linear response in PBEsol run on NaC6 (space group R-3m, No. 166) finished: electron-phonon coupling λ = 0.78
linear response in r2SCAN run on Nb3As2Te2 (space group R-3m, No. 166) finished: electron-phonon coupling λ = 0.81
linear response in r2SCAN run on HfTa2Nb5 (space group R-3m) finished: electron-phonon coupling λ = 1.25
linear response in r2SCAN run on Zn5MoHf6 (space group Cmmm, No. 65) finished: electron-phonon coupling λ = 0.35
linear response in r2SCAN run on RhScLiH6 (space group F-43m, No. 216), spin-orbit: if heavy finished: electron-phonon coupling λ = 0.48
linear response in PBEsol run on Chevrel phase Mo6CaS8 finished: electron-phonon coupling λ = 1.04
linear response in r2SCAN run on NbAl5 (space group P6322) finished: electron-phonon coupling λ = 0.98
linear response in r2SCAN run on Sc4S3 (space group Cmmm, No. 65) finished: electron-phonon coupling λ = 0.36
linear response in r2SCAN run on RbTcN2 (space group Cmce), spin-orbit: if heavy finished: electron-phonon coupling λ = 0.25
linear response in r2SCAN run on TcRu (space group Pmma), spin-orbit: if heavy finished: electron-phonon coupling λ = 0.66
linear response in r2SCAN run on YZr5N6 (space group C2/m) finished: electron-phonon coupling λ = 0.72
linear response in r2SCAN run on TaTi3S4 (space group P-6m2, No. 187) finished: electron-phonon coupling λ = 0.23
linear response in r2SCAN run on MgAl3 (space group P3m1), spin-orbit: if heavy finished: electron-phonon coupling λ = 0.53
linear response in r2SCAN run on NiCaBN (space group P4/nmm, No. 129), spin-orbit: if heavy finished: electron-phonon coupling λ = 0.37
linear response in PBEsol run on Mg3B5C (space group P-6m2, No. 187) finished: electron-phonon coupling λ = 0.45
linear response in r2SCAN run on TiGe2 (space group Cmcm), spin-orbit: if heavy finished: electron-phonon coupling λ = 0.22
linear response in r2SCAN run on Al3NbB8 (space group P6/mmm, No. 191) finished: electron-phonon coupling λ = 0.50
linear response in r2SCAN run on Sn2MoNb4Ti (space group Pm, No. 6) finished: electron-phonon coupling λ = 1.13
linear response in r2SCAN run on Sc3ZrC3O (space group Pmmm) finished: electron-phonon coupling λ = 0.35
linear response in r2SCAN run on RhCoSi4 (space group I41/amd, No. 141), spin-orbit: if heavy finished: electron-phonon coupling λ = 0.59
linear response in r2SCAN run on Mo2ScB4P (space group P-6m2, No. 187), spin-orbit: if heavy finished: electron-phonon coupling λ = 0.69
linear response in r2SCAN run on Sc5O6 (space group C2/m, No. 12) finished: electron-phonon coupling λ = 0.60
linear response in r2SCAN run on Ga2InLi (space group P4/mmm, No. 123), spin-orbit: if heavy finished: electron-phonon coupling λ = 0.89
linear response in r2SCAN run on VSi2 (space group F222), spin-orbit: if heavy finished: electron-phonon coupling λ = 0.33